{"compound": "BaGa₂Al₄", "system": "(110)-oriented slab, ≈9-Å-thick layer with the outermost Ga substituted by In, indices in the ordered crystal's lattice basis", "method": "HSE06", "remark": "doubtful", "DOS near E_F (about ±0.2 eV) [states/eV per atom]": 0.262}
{"compound": "Zr₃InN₂", "space_group": "P6₃/mmc", "system": "C_{N}, 1 in every 12 substituted", "method": "r2SCAN", "energy of substitution [eV]": 1.5}
{"compound": "SnGe₂Te₃", "space_group": "P3m1", "system": "V_{Ge}× (site 1 of 2), 24-atom cell, μ_i = μ_i(pure element)", "method": "rVV10", "remark": "doubtful", "defect formation energy [eV]": 0.8}
{"compound": "SrPbH₆", "space_group": "R3̄", "method": "MS2", "remark": "doubtful: so small a gap may close between the k-points", "optical transition energy (median) [eV]": 5.025}
{"compound": "NiCuTe", "space_group": "F4̄3m", "method": "PBEsol", "DOS near E_F (about ±0.4 eV) [states/eV per atom]": 0.516}
{"compound": "Mg₂ZnV₂O₈", "space_group": "C2/m", "method": "HISS", "v_L (polycrystal) [km s⁻¹]": 7.401, "v_t (polycrystal) [km s⁻¹]": 4.073, "elastic Debye temperature θ_D [K]": 610.0}
{"compound": "Ba₃In₂Ge₄", "space_group": "C2/m", "system": "As_{Ge} (next to 3 In), 1 in every 12 substituted", "method": "r2SCAN", "DOS near E_F (about ±0.4 eV) [states/eV per atom]": 0.239}
{"compound": "ScI₃", "system": "Y_{Sc} in a sheet, 1 in every 8 substituted", "method": "vdW-DF3-opt1", "electron affinity (EA) [eV]": 4.2}
{"compound": "Pt4CuAl3", "space_group": "Fmmm", "system": "(100) surface, 9.9 Å film", "method": "r2SCAN+SOC", "remark": "doubtful", "DOS near E_F (about ±0.2 eV) [states/eV per atom]": 0.381}
{"compound": "Al₂PN", "space_group": "P4/mmm", "method": "r2SCAN", "ρ [g/cm^3]": 3.321, "mean distance to the closest neighbouring atom [Å]": 2.297, "mean nearest-neighbour (NN) distance of nitrogen for a coordination number of 6 [Å]": 2.313, "mean nearest-neighbour (NN) distance of phosphorus for a coordination number of 6 [Å]": 2.313}
{"compound": "In₆NP₂As₃", "space_group": "P1", "system": "Se_{As} (site 1 of 3), 1 in every 12 substituted", "method": "PET-OMAD-S (machine-learned potential)", "energy of substitution [eV]": -0.9}
{"compound": "WMo2SnS8", "space_group": "P-6m2", "method": "HSE06+D3(BJ)", "calculated largest energy gap near the Fermi level [eV]": 0.499, "calculated ε(lowest unoccupied) − ε(highest occupied) [eV]": 0.499}